First-principles data

1. ordered Cs$_{0.5}$K$_{1.5}$Ag$_2$TiTe$_4$ in Amm2, orthorhombic: DFT-r2SCAN crystal density 4.843 g cm⁻³, ⟨d$_{NN}$⟩ 2.926 angstrom, unit-cell parameter a 14.86 angstrom, b lattice parameter 9.113 angstrom, cell parameter along the c axis 9.104 angstrom, mean separation ⟨d⟩ between cesium and its 18 closest neighbors 4.224 angstrom
2. luzonite-type In$_{0.25}$Ga$_{0.75}$P: DFT-PBE crystal density 4.189 g cm⁻³, ⟨d$_{NN}$⟩ 2.419 angstrom, unit-cell parameter a 5.620 angstrom, mean separation ⟨d⟩ between indium and its 4 closest neighbors 2.531 angstrom, mean separation ⟨d⟩ between gallium and its 4 closest neighbors 2.403 angstrom